Within DFT-PBEsol, BiAgCs2I2Br4 in #139 (remark: doubtful: the cell and its end members may not have kept one structure) is found to have a ΔE_mix vs. Fm-3m Cs2AgBiBr6 and Fm-3m Cs2AgBiI6 of 6.457 meV per atom.